Relaxed structures from a DFT study of a neutral As atom on N's site in clean InN(0001)-2×2 with In adatoms

They can include metastable forms and reference structures, such as a clean host or a free molecule. Learned potentials proposed many of the starting structures, and made any amorphous part.

A slab (AsB3F9H9In63N59), relaxed in r2SCAN+rVV10 with the first 45 atoms held:
144
Lattice="12.2549 0 0 -6.1275 10.6131 0 0 0 30" pbc="T T F"
F 0.753 0.077 6
F 2.754 1.078 6
F 8.748 2.382 6
F 6.88 3.615 6
F 8.882 4.616 6
F 2.62 5.92 6
F 0.753 7.153 6
F 2.754 8.154 6
F -3.507 9.457 6
B 2.042 0 6.457
B 8.17 3.538 6.457
B 2.042 7.075 6.457
H 8.17 0 6.987
H -1.021 1.769 6.987
H 5.106 1.769 6.987
H 2.042 3.538 6.987
H -1.021 5.307 6.987
H 5.106 5.307 6.987
H -4.085 7.075 6.987
H -1.021 8.844 6.987
H 5.106 8.844 6.987
N 2.042 0 7.997
N 8.17 0 7.997
N -1.021 1.769 7.997
N 5.106 1.769 7.997
N 2.042 3.538 7.997
N 8.17 3.538 7.997
N -1.021 5.307 7.997
N 5.106 5.307 7.997
N -4.085 7.075 7.997
N 2.042 7.075 7.997
N -1.021 8.844 7.997
N 5.106 8.844 7.997
In 4.085 0 8.685
In 10.213 0 8.685
In 1.021 1.769 8.685
In 7.149 1.769 8.685
In -2.042 3.538 8.685
In 4.085 3.538 8.685
In 1.021 5.307 8.685
In 7.149 5.307 8.685
In -2.043 7.075 8.685
In 4.085 7.075 8.685
In -5.106 8.844 8.685
In 1.021 8.844 8.685
N 10.219 0.003 10.835
N 1.01 1.776 10.838
N -2.027 3.535 10.846
N 4.083 3.542 10.84
N 1.016 5.305 10.846
N 7.147 5.321 10.838
N -2.048 7.072 10.836
N 4.089 7.08 10.846
N 1.019 8.847 10.838
N 7.144 8.83 10.846
N 7.149 1.761 10.851
N -2.036 10.609 10.851
In 2.029 0.002 11.52
In 5.107 1.769 11.55
In 2.028 3.536 11.545
In 8.175 3.55 11.519
In 5.115 5.318 11.545
In 2.041 7.078 11.544
In -1.013 8.834 11.546
In 2.047 10.6 11.545
In -1.018 1.77 11.57
In -1.021 5.307 11.558
In 8.168 7.073 11.572
In 5.107 8.844 11.558
N 2.014 0.006 13.683
N -1.012 1.768 13.732
N 5.105 1.771 13.72
N 2.015 3.533 13.699
N 8.179 3.566 13.682
N -1.023 5.309 13.713
N 5.124 5.328 13.699
N 2.036 7.086 13.715
N 8.167 7.067 13.735
N -1.003 8.822 13.7
N 5.105 8.847 13.713
N 2.053 10.586 13.699
In 7.191 1.772 14.325
In 4.064 3.573 14.334
In -2.066 10.58 14.326
In -2.042 3.542 14.408
In 1.018 5.312 14.409
In -2.041 7.072 14.42
In 4.082 7.081 14.408
In 7.145 8.847 14.411
In 4.087 10.611 14.418
In 1.028 1.767 14.457
In 7.147 5.298 14.456
In 1.02 8.848 14.458
N 7.2 1.769 16.474
N 4.059 3.581 16.48
N -2.067 10.573 16.475
N 10.212 0 16.574
N -2.043 3.538 16.565
N 1.02 5.308 16.567
N -2.041 7.076 16.577
N 4.083 7.077 16.565
N -5.108 8.847 16.57
N 1.045 1.769 16.652
N 7.136 5.283 16.652
N 1.009 8.865 16.654
In 5.108 1.772 16.933
In 8.185 0.049 17.302
In 11.213 1.77 17.273
In 8.188 3.487 17.3
In 2.073 3.577 17.298
In -1.02 5.304 17.282
In 5.054 5.299 17.296
In -4.077 7.092 17.264
In 2.052 7.058 17.277
In 5.104 8.844 17.282
In -1.07 8.86 17.302
In -4.049 10.578 17.301
As 5.104 1.75 19.443
N -1.021 5.3 19.397
N 8.166 7.068 19.447
N 5.103 8.839 19.397
N 8.264 0.016 19.495
N -1.022 1.768 19.455
N 8.257 3.514 19.493
N 2.007 3.627 19.49
N 5.043 5.37 19.49
N 2.043 7.075 19.458
N -1.082 8.782 19.498
N -4.111 10.529 19.495
In 1.061 1.769 19.825
In 7.123 5.262 19.816
In 1.002 8.88 19.828
In 10.285 0.003 20.308
In -1.979 3.529 20.308
In 0.989 5.37 20.312
In -2.078 7.016 20.273
In 4.048 7.124 20.311
In 7.116 8.783 20.275
In 3.926 3.795 20.54
In 7.458 1.762 20.557
In -2.204 10.339 20.582
In -1.037 5.307 22.315
In 5.113 8.835 22.316
In 5.124 1.799 22.444

A slab (AsB3F9H9In63N59, net moment 1 μB), relaxed in r2SCAN+rVV10 with the first 45 atoms held:
144
Lattice="12.2549 0 0 -6.1275 10.6131 0 0 0 30" pbc="T T F"
F 0.753 0.077 6
F 2.754 1.078 6
F 8.748 2.382 6
F 6.88 3.615 6
F 8.882 4.616 6
F 2.62 5.92 6
F 0.753 7.153 6
F 2.754 8.154 6
F -3.507 9.457 6
B 2.042 0 6.457
B 8.17 3.538 6.457
B 2.042 7.075 6.457
H 8.17 0 6.987
H -1.021 1.769 6.987
H 5.106 1.769 6.987
H 2.042 3.538 6.987
H -1.021 5.307 6.987
H 5.106 5.307 6.987
H -4.085 7.075 6.987
H -1.021 8.844 6.987
H 5.106 8.844 6.987
N 2.042 0 7.997
N 8.17 0 7.997
N -1.021 1.769 7.997
N 5.106 1.769 7.997
N 2.042 3.538 7.997
N 8.17 3.538 7.997
N -1.021 5.307 7.997
N 5.106 5.307 7.997
N -4.085 7.075 7.997
N 2.042 7.075 7.997
N -1.021 8.844 7.997
N 5.106 8.844 7.997
In 4.085 0 8.685
In 10.213 0 8.685
In 1.021 1.769 8.685
In 7.149 1.769 8.685
In -2.042 3.538 8.685
In 4.085 3.538 8.685
In 1.021 5.307 8.685
In 7.149 5.307 8.685
In -2.043 7.075 8.685
In 4.085 7.075 8.685
In -5.106 8.844 8.685
In 1.021 8.844 8.685
N 10.217 0.003 10.835
N 1.011 1.777 10.84
N -2.029 3.535 10.845
N 4.083 3.541 10.84
N 1.017 5.304 10.846
N 7.146 5.319 10.839
N -2.047 7.073 10.836
N 4.089 7.078 10.846
N 1.019 8.848 10.839
N 7.144 8.831 10.846
N 7.148 1.761 10.851
N -2.035 10.61 10.851
In 2.032 0.002 11.521
In 2.031 3.536 11.547
In 8.174 3.548 11.52
In 5.114 5.316 11.549
In 2.041 7.079 11.541
In -1.013 8.836 11.549
In 2.046 10.602 11.547
In -1.019 1.77 11.568
In 5.107 1.769 11.551
In -1.021 5.306 11.554
In 8.167 7.072 11.567
In 5.106 8.844 11.554
N 2.018 0.006 13.686
N -1.015 1.768 13.73
N 5.106 1.771 13.721
N 2.02 3.534 13.704
N 8.177 3.562 13.684
N -1.023 5.308 13.708
N 5.123 5.324 13.705
N 2.036 7.087 13.712
N 8.166 7.066 13.728
N -1.004 8.826 13.705
N 5.104 8.847 13.708
N 2.051 10.59 13.701
In 7.186 1.772 14.337
In 4.068 3.568 14.346
In -2.063 10.584 14.337
In 1.025 1.767 14.449
In -2.044 3.542 14.407
In 1.017 5.314 14.403
In -2.042 7.071 14.411
In 4.082 7.082 14.403
In 7.144 8.844 14.401
In 4.086 10.61 14.416
In 7.15 5.298 14.455
In 1.023 8.849 14.457
N 7.19 1.77 16.488
N 4.063 3.573 16.5
N -2.066 10.577 16.493
N 1.038 1.769 16.645
N -2.046 3.541 16.564
N 1.017 5.312 16.56
N -2.042 7.073 16.565
N 4.083 7.078 16.56
N 7.143 8.841 16.558
N 4.082 10.611 16.571
N 7.143 5.285 16.651
N 1.015 8.865 16.653
In 5.105 1.768 16.973
In 8.187 0.052 17.308
In 11.205 1.771 17.265
In 8.189 3.487 17.309
In 2.062 3.579 17.28
In -1.022 5.307 17.284
In 5.063 5.308 17.283
In -4.074 7.097 17.268
In 2.055 7.055 17.275
In -1.065 8.845 17.285
In 5.105 8.843 17.284
In -4.065 10.573 17.281
N 11.221 1.769 19.446
N -1.013 5.319 19.395
N -4.076 7.081 19.445
N 5.113 8.831 19.395
N 8.267 0.016 19.499
As 5.19 1.768 19.513
N 8.267 3.521 19.501
N 1.99 3.623 19.475
N 5.056 5.369 19.48
N 2.05 7.069 19.455
N -1.073 8.782 19.482
N -4.139 10.526 19.476
In 1.04 1.767 19.814
In 7.143 5.275 19.817
In 1.013 8.875 19.82
In -1.962 3.546 20.303
In 0.987 5.375 20.327
In -2.076 7.02 20.312
In 4.056 7.128 20.311
In 7.115 8.768 20.325
In 4.164 10.604 20.304
In 3.908 3.798 20.452
In -2.222 10.351 20.453
In 7.558 1.767 20.643
In -1.027 5.315 22.323
In 5.104 8.852 22.324
In 5.227 1.787 22.501

A slab (AsB3F9H9In63N59), relaxed in r2SCAN+rVV10 with the first 45 atoms held:
144
Lattice="12.2549 0 0 -6.1275 10.6131 0 0 0 30" pbc="T T F"
F 0.753 0.077 6
F 2.754 1.078 6
F 8.748 2.382 6
F 6.88 3.615 6
F 8.882 4.616 6
F 2.62 5.92 6
F 0.753 7.153 6
F 2.754 8.154 6
F -3.507 9.457 6
B 2.042 0 6.457
B 8.17 3.538 6.457
B 2.042 7.075 6.457
H 8.17 0 6.987
H -1.021 1.769 6.987
H 5.106 1.769 6.987
H 2.042 3.538 6.987
H -1.021 5.307 6.987
H 5.106 5.307 6.987
H -4.085 7.075 6.987
H -1.021 8.844 6.987
H 5.106 8.844 6.987
N 2.042 0 7.997
N 8.17 0 7.997
N -1.021 1.769 7.997
N 5.106 1.769 7.997
N 2.042 3.538 7.997
N 8.17 3.538 7.997
N -1.021 5.307 7.997
N 5.106 5.307 7.997
N -4.085 7.075 7.997
N 2.042 7.075 7.997
N -1.021 8.844 7.997
N 5.106 8.844 7.997
In 4.085 0 8.685
In 10.213 0 8.685
In 1.021 1.769 8.685
In 7.149 1.769 8.685
In -2.042 3.538 8.685
In 4.085 3.538 8.685
In 1.021 5.307 8.685
In 7.149 5.307 8.685
In -2.043 7.075 8.685
In 4.085 7.075 8.685
In -5.106 8.844 8.685
In 1.021 8.844 8.685
N 4.096 0 10.844
N 10.211 0 10.836
N 1.018 1.779 10.842
N 7.147 1.762 10.847
N -2.035 3.539 10.844
N 4.084 3.54 10.834
N 1.02 5.299 10.845
N 7.142 5.313 10.844
N -2.043 7.078 10.837
N 4.091 7.07 10.844
N 7.145 8.835 10.846
N 1.017 8.85 10.844
In 2.043 0.003 11.524
In -1.018 1.772 11.55
In 5.106 1.771 11.548
In 8.17 3.541 11.532
In -1.018 5.306 11.548
In 2.042 7.076 11.534
In 5.103 8.837 11.545
In 2.042 3.538 11.558
In 5.107 5.307 11.561
In 8.168 7.071 11.556
In -1.018 8.847 11.558
In 2.039 10.61 11.556
N 2.042 0.009 13.688
N -1.015 1.772 13.706
N 5.103 1.776 13.702
N 2.044 3.537 13.715
N 8.172 3.547 13.701
N -1.016 5.309 13.702
N 5.107 5.304 13.719
N 2.04 7.077 13.702
N 8.168 7.067 13.716
N -1.016 8.849 13.718
N 5.097 8.832 13.698
N 2.038 10.606 13.716
In 4.081 0.01 14.396
In 1.024 1.769 14.418
In 7.146 1.775 14.384
In -2.037 3.542 14.396
In 4.084 3.537 14.416
In 1.023 5.308 14.407
In 7.144 5.302 14.43
In -2.037 7.074 14.393
In 4.077 7.068 14.416
In 1.025 8.835 14.43
In -5.111 8.852 14.37
In 4.092 10.61 14.379
N 7.146 1.777 16.543
N -2.035 7.077 16.549
N 7.133 8.859 16.521
N 4.104 10.606 16.528
N 4.081 0.023 16.559
N 1.021 1.767 16.592
N -2.022 3.546 16.559
N 4.075 3.531 16.572
N 1.02 5.296 16.566
N 7.14 5.303 16.614
N 4.071 7.054 16.58
N 1.023 8.834 16.615
In 8.202 0.027 17.204
In 8.197 3.515 17.236
In -4.08 7.118 17.203
In -1.054 8.858 17.233
In 5.113 1.781 17.291
In 11.216 1.76 17.252
In 2.042 3.54 17.295
In -1.013 5.318 17.291
In 5.073 5.287 17.303
In 2.042 7.035 17.306
In 5.101 8.834 17.256
In -4.085 10.593 17.253
N 8.234 0.048 19.371
N 11.123 1.725 19.429
N 5.212 1.772 19.414
N 8.244 3.532 19.427
N -1.071 5.4 19.414
N -4.077 7.156 19.371
N 5.096 8.827 19.365
N -1.062 8.905 19.425
N -4.067 10.493 19.429
N 5.167 5.335 19.49
N 2.037 7.14 19.492
In 7.247 5.344 19.822
In 1.005 8.947 19.823
As 2.101 3.648 19.952
In 0.854 1.477 20.091
In 4.07 0.072 20.192
In 7.275 1.773 20.226
In -1.97 3.562 20.193
In -2.103 7.187 20.222
In 4.083 7.072 20.26
In 7.12 8.793 20.288
In 4.055 10.564 20.284
In 4.591 3.557 20.626
In 0.781 5.759 20.637
In 5.411 1.409 22.343
In -1.497 5.395 22.345
In 5.095 8.831 22.267

A slab (AsB3F9H9In63N59), relaxed in r2SCAN+rVV10 with the first 45 atoms held:
144
Lattice="12.2549 0 0 -6.1275 10.6131 0 0 0 30" pbc="T T F"
F 0.753 0.077 6
F 2.754 1.078 6
F 8.748 2.382 6
F 6.88 3.615 6
F 8.882 4.616 6
F 2.62 5.92 6
F 0.753 7.153 6
F 2.754 8.154 6
F -3.507 9.457 6
B 2.042 0 6.457
B 8.17 3.538 6.457
B 2.042 7.075 6.457
H 8.17 0 6.987
H -1.021 1.769 6.987
H 5.106 1.769 6.987
H 2.042 3.538 6.987
H -1.021 5.307 6.987
H 5.106 5.307 6.987
H -4.085 7.075 6.987
H -1.021 8.844 6.987
H 5.106 8.844 6.987
N 2.042 0 7.997
N 8.17 0 7.997
N -1.021 1.769 7.997
N 5.106 1.769 7.997
N 2.042 3.538 7.997
N 8.17 3.538 7.997
N -1.021 5.307 7.997
N 5.106 5.307 7.997
N -4.085 7.075 7.997
N 2.042 7.075 7.997
N -1.021 8.844 7.997
N 5.106 8.844 7.997
In 4.085 0 8.685
In 10.213 0 8.685
In 1.021 1.769 8.685
In 7.149 1.769 8.685
In -2.042 3.538 8.685
In 4.085 3.538 8.685
In 1.021 5.307 8.685
In 7.149 5.307 8.685
In -2.043 7.075 8.685
In 4.085 7.075 8.685
In -5.106 8.844 8.685
In 1.021 8.844 8.685
N 10.212 0.002 10.84
N 1.004 1.76 10.836
N 7.167 1.758 10.84
N 4.084 3.539 10.846
N 1.007 5.316 10.839
N 7.164 5.317 10.836
N -2.043 7.077 10.84
N 4.084 7.093 10.839
N 1.018 8.849 10.848
N -2.042 10.593 10.84
N -2.037 3.536 10.851
N 7.147 8.838 10.851
In 2.041 0.003 11.55
In 5.124 1.739 11.504
In 2.005 3.536 11.509
In 5.126 5.338 11.51
In 11.23 1.77 11.57
In 8.168 3.54 11.55
In -1.027 5.305 11.564
In -4.085 7.079 11.57
In 2.041 7.078 11.553
In -1.013 8.838 11.571
In 5.111 8.849 11.563
In 2.043 10.603 11.571
N 5.129 1.729 13.645
N 2.047 0.021 13.723
N -1.021 1.773 13.729
N 1.989 3.534 13.652
N 8.149 3.545 13.724
N -1.028 5.302 13.719
N 5.136 5.35 13.653
N 2.047 7.068 13.728
N 8.166 7.077 13.728
N -1.004 8.837 13.73
N 5.114 8.849 13.719
N 2.04 10.596 13.73
In 4.082 3.541 14.135
In 4.095 -0.001 14.418
In 10.214 -0.001 14.412
In 7.144 1.76 14.419
In 10.197 3.539 14.424
In 1.016 5.298 14.427
In -2.043 7.073 14.412
In 4.095 7.077 14.426
In -5.099 8.858 14.424
In 1.019 1.779 14.46
In 7.141 5.315 14.461
In 1.03 8.83 14.469
N 10.222 0.002 16.561
N 0.937 1.738 16.645
N 7.233 1.704 16.578
As 4.094 3.525 16.643
N 10.174 3.538 16.584
N 0.925 5.351 16.588
N 7.219 5.367 16.645
N -2.049 7.067 16.56
N 4.096 7.183 16.587
N -5.087 8.877 16.584
N -2.029 10.505 16.576
N 1.042 8.813 16.661
In 2.079 0.009 17.307
In 11.142 1.766 17.311
In 8.143 3.513 17.305
In -1.102 5.313 17.319
In 2.079 7.015 17.318
In -4.034 7.156 17.315
In -1.026 8.766 17.313
In 5.141 8.919 17.321
In 2.113 10.582 17.315
In 5.278 1.467 17.426
In 1.735 3.576 17.448
In 5.228 5.595 17.446
N -1.015 5.301 19.427
N 5.109 8.838 19.427
N 8.195 0.019 19.507
N 5.148 1.699 19.512
N 11.18 1.755 19.494
N 8.185 3.497 19.495
N 2.082 7.015 19.513
N -4.039 7.12 19.5
N -1.04 8.831 19.501
N -4.049 10.578 19.496
N 1.98 3.544 19.63
N 5.134 5.369 19.625
In 1.038 8.824 19.879
In 0.985 1.707 19.976
In 7.221 5.315 19.976
In 4.101 3.523 20.15
In -2.036 3.531 20.309
In 7.149 8.839 20.315
In 7.198 1.761 20.397
In 0.993 5.337 20.412
In -2.023 7.076 20.362
In 4.079 7.117 20.43
In -2.053 10.555 20.409
In 4.083 10.604 20.361
In 5.079 1.784 22.309
In -1.099 5.267 22.331
In 5.164 8.904 22.333

A slab (AsB3F9H9In63N59, net moment 1 μB), relaxed in r2SCAN+rVV10 with the first 45 atoms held:
144
Lattice="12.2549 0 0 -6.1275 10.6131 0 0 0 30" pbc="T T F"
F 0.753 0.077 6
F 2.754 1.078 6
F 8.748 2.382 6
F 6.88 3.615 6
F 8.882 4.616 6
F 2.62 5.92 6
F 0.753 7.153 6
F 2.754 8.154 6
F -3.507 9.457 6
B 2.042 0 6.457
B 8.17 3.538 6.457
B 2.042 7.075 6.457
H 8.17 0 6.987
H -1.021 1.769 6.987
H 5.106 1.769 6.987
H 2.042 3.538 6.987
H -1.021 5.307 6.987
H 5.106 5.307 6.987
H -4.085 7.075 6.987
H -1.021 8.844 6.987
H 5.106 8.844 6.987
N 2.042 0 7.997
N 8.17 0 7.997
N -1.021 1.769 7.997
N 5.106 1.769 7.997
N 2.042 3.538 7.997
N 8.17 3.538 7.997
N -1.021 5.307 7.997
N 5.106 5.307 7.997
N -4.085 7.075 7.997
N 2.042 7.075 7.997
N -1.021 8.844 7.997
N 5.106 8.844 7.997
In 4.085 0 8.685
In 10.213 0 8.685
In 1.021 1.769 8.685
In 7.149 1.769 8.685
In -2.042 3.538 8.685
In 4.085 3.538 8.685
In 1.021 5.307 8.685
In 7.149 5.307 8.685
In -2.043 7.075 8.685
In 4.085 7.075 8.685
In -5.106 8.844 8.685
In 1.021 8.844 8.685
N 10.211 0.002 10.84
N 1.006 1.762 10.838
N 7.164 1.758 10.842
N 4.084 3.539 10.847
N 1.008 5.314 10.841
N 7.161 5.316 10.838
N -2.043 7.078 10.84
N 4.085 7.091 10.841
N 1.018 8.849 10.847
N -2.041 10.595 10.842
N -2.038 3.536 10.851
N 7.148 8.839 10.85
In 2.041 0.003 11.547
In 5.123 1.741 11.509
In 2.009 3.536 11.515
In 8.168 3.54 11.548
In 5.124 5.335 11.515
In 11.23 1.77 11.567
In -1.027 5.305 11.559
In -4.085 7.079 11.566
In 2.041 7.078 11.55
In -1.012 8.839 11.569
In 5.111 8.849 11.559
In 2.043 10.603 11.569
N 2.047 0.02 13.723
N 5.128 1.732 13.656
N -1.021 1.773 13.727
N 1.996 3.534 13.664
N 8.151 3.544 13.724
N -1.028 5.303 13.715
N 5.133 5.345 13.664
N 2.046 7.07 13.726
N 8.167 7.078 13.726
N -1.004 8.838 13.73
N 5.113 8.849 13.715
N 2.04 10.595 13.73
In 4.084 3.539 14.154
In 10.215 -0.001 14.407
In 7.148 1.76 14.416
In 10.199 3.54 14.418
In 1.013 5.302 14.419
In -2.042 7.073 14.406
In 4.093 7.081 14.419
In -5.101 8.857 14.418
In -2.034 10.609 14.415
In 1.016 1.777 14.454
In 7.145 5.315 14.453
In 1.03 8.83 14.468
N 10.22 0.002 16.557
N 0.929 1.733 16.644
N 7.238 1.704 16.581
N 10.176 3.54 16.58
N 0.919 5.357 16.582
N 7.225 5.368 16.642
N -2.048 7.069 16.556
N 4.092 7.189 16.581
N -5.091 8.877 16.579
N -2.032 10.502 16.579
As 4.091 3.525 16.685
N 1.039 8.812 16.665
In 2.072 0.007 17.302
In 11.132 1.766 17.31
In 8.149 3.516 17.301
In -1.106 5.317 17.322
In 2.079 7.013 17.321
In -4.032 7.162 17.306
In -1.026 8.762 17.313
In 5.14 8.923 17.322
In 2.116 10.575 17.312
In 5.292 1.445 17.415
In 1.701 3.576 17.429
In 5.243 5.621 17.429
N -1.007 5.299 19.429
N 5.106 8.83 19.428
N 8.191 0.014 19.507
N 5.163 1.67 19.535
N 11.171 1.752 19.494
N 8.192 3.502 19.492
N 2.084 7.004 19.514
N -4.039 7.122 19.488
N -1.045 8.832 19.507
N -4.062 10.575 19.493
N 1.972 3.535 19.624
N 5.143 5.369 19.626
In 4.103 3.508 19.889
In 1.038 8.811 19.876
In 0.969 1.699 19.976
In 7.234 5.319 19.975
In -2.025 3.536 20.321
In 7.142 8.827 20.32
In 7.231 1.768 20.386
In 0.993 5.334 20.446
In -2.028 7.067 20.363
In 4.074 7.117 20.445
In -2.083 10.537 20.398
In 4.082 10.594 20.364
In 5.144 1.709 22.334
In -1.106 5.291 22.35
In 5.173 8.916 22.349

A slab (AsB3F9H9In63N59), relaxed in r2SCAN+rVV10 with the first 45 atoms held:
144
Lattice="12.2549 0 0 -6.1275 10.6131 0 0 0 30" pbc="T T F"
F 0.753 0.077 6
F 2.754 1.078 6
F 8.748 2.382 6
F 6.88 3.615 6
F 8.882 4.616 6
F 2.62 5.92 6
F 0.753 7.153 6
F 2.754 8.154 6
F -3.507 9.457 6
B 2.042 0 6.457
B 8.17 3.538 6.457
B 2.042 7.075 6.457
H 8.17 0 6.987
H -1.021 1.769 6.987
H 5.106 1.769 6.987
H 2.042 3.538 6.987
H -1.021 5.307 6.987
H 5.106 5.307 6.987
H -4.085 7.075 6.987
H -1.021 8.844 6.987
H 5.106 8.844 6.987
N 2.042 0 7.997
N 8.17 0 7.997
N -1.021 1.769 7.997
N 5.106 1.769 7.997
N 2.042 3.538 7.997
N 8.17 3.538 7.997
N -1.021 5.307 7.997
N 5.106 5.307 7.997
N -4.085 7.075 7.997
N 2.042 7.075 7.997
N -1.021 8.844 7.997
N 5.106 8.844 7.997
In 4.085 0 8.685
In 10.213 0 8.685
In 1.021 1.769 8.685
In 7.149 1.769 8.685
In -2.042 3.538 8.685
In 4.085 3.538 8.685
In 1.021 5.307 8.685
In 7.149 5.307 8.685
In -2.043 7.075 8.685
In 4.085 7.075 8.685
In -5.106 8.844 8.685
In 1.021 8.844 8.685
N 4.104 3.541 10.829
N -2.046 3.553 10.839
N 1.01 5.317 10.839
N 7.144 5.314 10.848
N -2.042 7.074 10.84
N 7.138 8.819 10.838
N 1.016 8.852 10.848
N -2.015 10.61 10.839
N 4.073 10.599 10.829
N 1.016 1.777 10.855
N 7.143 1.761 10.851
N 4.095 7.077 10.851
In 11.202 1.77 11.509
In 8.162 3.539 11.544
In 2.058 3.565 11.508
In 2.045 7.083 11.543
In -4.069 10.586 11.482
In 5.106 1.768 11.57
In -1.021 5.305 11.57
In 5.112 5.313 11.569
In 8.172 7.068 11.569
In -1.016 8.839 11.569
In 5.107 8.845 11.569
In 2.034 10.612 11.569
N -4.063 10.575 13.637
N 8.164 0.001 13.729
N 5.087 1.77 13.732
N 11.191 1.766 13.654
N 8.161 3.537 13.712
N 2.066 3.574 13.654
N -1.013 5.291 13.732
N 5.109 5.312 13.729
N -4.078 7.068 13.728
N 2.047 7.082 13.711
N -1.018 8.834 13.729
N 5.115 8.862 13.73
In 1.023 1.765 14.145
In 10.209 0.01 14.436
In 7.135 1.771 14.422
In 4.077 3.547 14.435
In 10.205 3.526 14.426
In 1.035 5.307 14.426
In 7.15 5.304 14.433
In -2.035 7.062 14.43
In 4.09 7.089 14.42
In -5.093 8.848 14.427
In 1.024 8.841 14.434
In -2.053 10.603 14.426
N 7.107 1.769 16.586
N 4.159 3.596 16.593
N 10.123 3.571 16.585
N 7.149 5.307 16.61
N 1.036 5.401 16.586
N -2.021 7.038 16.591
N 4.106 7.113 16.58
N 1.024 8.843 16.611
N 7.162 8.751 16.586
N -1.97 10.553 16.586
N 3.998 10.577 16.593
As 1.021 1.766 16.688
In 8.109 0.014 17.304
In 5.064 1.766 17.314
In 8.108 3.524 17.302
In -1 5.268 17.314
In 5.124 5.371 17.302
In -4.043 7.031 17.304
In 2.089 7.121 17.304
In -1 8.784 17.301
In 5.127 8.877 17.323
In 10.877 1.769 17.458
In 2.219 3.846 17.455
In -3.906 10.301 17.459
N 5.082 1.765 19.433
N -1.01 5.283 19.432
N 5.117 8.861 19.434
N 8.183 0.031 19.497
N 8.178 3.515 19.493
N 5.079 5.318 19.49
N -4.064 7.103 19.496
N 2.067 7.054 19.491
N -1.044 8.839 19.492
N 11.139 1.771 19.619
N 2.092 3.622 19.622
N -4.034 10.531 19.62
In 1.022 1.768 19.736
In 7.148 5.313 19.923
In 1.029 8.844 19.924
In 7.141 1.772 20.29
In -2.034 7.069 20.291
In 4.088 7.078 20.337
In 4.134 3.555 20.373
In 10.178 3.564 20.395
In 1.011 5.355 20.381
In 7.134 8.809 20.399
In -2.001 10.593 20.396
In 4.063 10.582 20.396
In 5.14 1.766 22.334
In -1.045 5.337 22.335
In 5.078 8.796 22.344

A slab (AsB3F9H9In63N59), relaxed in r2SCAN+rVV10 with the first 45 atoms held:
144
Lattice="12.2549 0 0 -6.1275 10.6131 0 0 0 30" pbc="T T F"
F 0.753 0.077 6
F 2.754 1.078 6
F 8.748 2.382 6
F 6.88 3.615 6
F 8.882 4.616 6
F 2.62 5.92 6
F 0.753 7.153 6
F 2.754 8.154 6
F -3.507 9.457 6
B 2.042 0 6.457
B 8.17 3.538 6.457
B 2.042 7.075 6.457
H 8.17 0 6.987
H -1.021 1.769 6.987
H 5.106 1.769 6.987
H 2.042 3.538 6.987
H -1.021 5.307 6.987
H 5.106 5.307 6.987
H -4.085 7.075 6.987
H -1.021 8.844 6.987
H 5.106 8.844 6.987
N 2.042 0 7.997
N 8.17 0 7.997
N -1.021 1.769 7.997
N 5.106 1.769 7.997
N 2.042 3.538 7.997
N 8.17 3.538 7.997
N -1.021 5.307 7.997
N 5.106 5.307 7.997
N -4.085 7.075 7.997
N 2.042 7.075 7.997
N -1.021 8.844 7.997
N 5.106 8.844 7.997
In 4.085 0 8.685
In 10.213 0 8.685
In 1.021 1.769 8.685
In 7.149 1.769 8.685
In -2.042 3.538 8.685
In 4.085 3.538 8.685
In 1.021 5.307 8.685
In 7.149 5.307 8.685
In -2.043 7.075 8.685
In 4.085 7.075 8.685
In -5.106 8.844 8.685
In 1.021 8.844 8.685
N 10.219 0.005 10.842
N 7.192 1.758 10.818
N 4.063 3.576 10.808
N -2.05 7.072 10.841
N -2.054 10.571 10.818
N 1.032 1.775 10.859
N -2.027 3.53 10.852
N 1.021 5.305 10.852
N 7.138 5.3 10.859
N 4.087 7.076 10.852
N 7.148 8.827 10.852
N 1.011 8.862 10.858
In 5.108 1.767 11.335
In -1.006 1.768 11.579
In 2.038 3.543 11.587
In 8.179 3.536 11.562
In -1.02 5.304 11.554
In 5.103 5.313 11.588
In 2.037 7.085 11.554
In 8.163 7.062 11.579
In -1.023 8.836 11.587
In 5.108 8.842 11.554
In -4.088 10.605 11.561
In 2.051 10.61 11.587
N -0.982 1.767 13.746
N 1.956 3.591 13.749
N 8.261 3.586 13.733
N -1.021 5.308 13.707
N 5.103 5.408 13.75
N 8.152 7.041 13.745
N 2.023 7.109 13.729
N -1.024 8.739 13.749
N 5.105 8.846 13.707
N -4.173 10.559 13.732
N 2.135 10.563 13.749
As 5.105 1.772 13.814
In -1.968 3.548 14.446
In 0.976 5.369 14.447
In 4.053 7.147 14.446
In 7.103 8.785 14.447
In 1.055 1.766 14.485
In 7.136 5.276 14.484
In -2.071 7.003 14.455
In 1.008 8.868 14.486
In 4.161 10.602 14.456
In 7.476 1.771 14.563
In 3.921 3.821 14.573
In -2.208 10.331 14.561
N -2.028 3.54 16.607
N 1.012 5.318 16.608
N -2.047 7.06 16.613
N 4.079 7.09 16.607
N 7.139 8.832 16.607
N 4.1 10.61 16.614
N 1.028 1.769 16.674
N 7.218 1.769 16.697
N 4.051 3.597 16.704
N 7.148 5.302 16.673
N 1.02 8.849 16.674
N -2.078 10.552 16.694
In 5.106 1.766 17.243
In 11.209 1.769 17.333
In -4.071 7.099 17.337
In 2.056 7.053 17.335
In 8.213 3.54 17.373
In 2.018 3.575 17.377
In -1.021 5.305 17.351
In 5.089 5.347 17.372
In -1.04 8.806 17.373
In 5.107 8.843 17.351
In -4.108 10.576 17.374
In 2.085 10.612 17.377
N 5.106 1.766 19.37
N 11.194 1.77 19.518
N 8.201 3.528 19.55
N -1.019 5.305 19.451
N 5.085 5.329 19.549
N 2.065 7.041 19.519
N -4.06 7.118 19.525
N -1.045 8.827 19.549
N 5.106 8.844 19.452
N -4.087 10.583 19.55
N 8.2 0.019 19.559
N 2.043 3.573 19.559
In 1.011 1.771 19.948
In 7.16 5.323 19.949
In 1.03 8.836 19.948
In 4.091 0.007 20.319
In 7.13 1.778 20.303
In 4.104 3.526 20.295
In 10.231 0.001 20.37
In -2.03 3.536 20.378
In 1.014 5.323 20.373
In -2.04 7.065 20.372
In 4.079 7.085 20.381
In 7.14 8.84 20.374
In 5.093 1.754 22.288
In -1.026 5.294 22.339
In 5.1 8.838 22.339
